Within optB86b-vdW on r2SCAN geometries, dissolved Rh in MoC (No. 187) (rich limits from the elemental reference phases or the onset of spontaneous vacancy formation, neglecting secondary compound phases) (remark: not checked against measurements) is found to have a Q_int (equilibrium, Mo-rich, from the most stable site) of 8.07 eV and a Q_int (equilibrium, C-rich, from the most stable site) of 8.52 eV. Dissolved Pt in Ta4N5 (I4/m) (rich limits set by the pure elements or spontaneous vacancies, ignoring other compounds) was studied in PBEsol on r2SCAN geometries (remark: not checked against measurements), where its Q_int (equilibrium, Ta-rich, from the most stable site) equals 7.48 eV and its Q_int (equilibrium, N-rich, from the most stable site) equals 6.15 eV. Dissolved Ag in Pd2Si (P-62m) (rich limits set by the pure elements or spontaneous vacancies, ignoring other compounds) was studied in optB86b-vdW on r2SCAN geometries (remark: not checked against measurements; this route is in doubt), where its Q_int (equilibrium, Pd-rich, from the most stable site) equals 4.42 eV and its Q_int (equilibrium, Si-rich, from the most stable site) equals 4.41 eV. Dissolved Al in Ni3Si (No. 221) (rich limits from the elemental reference phases or the onset of spontaneous vacancy formation, neglecting secondary compound phases) was studied in optB86b-vdW on r2SCAN geometries (remark: not checked against measurements; a lower, disordered structure isn't counted; this route is in doubt), where its Q_int (equilibrium, Ni-rich, from the most stable site) equals 5.41 eV and its Q_int (equilibrium, Si-rich, from the most stable site) equals 4.68 eV.